## BaCd$_{2}$O$_{3}$ in Pmmn, #59
HSE06 results
calculated E$_{gap}$: 1.7 eV

## Ag8MnSb7S8 in P1
HSE06 results
calculated E$_{gap}$: 0.1 eV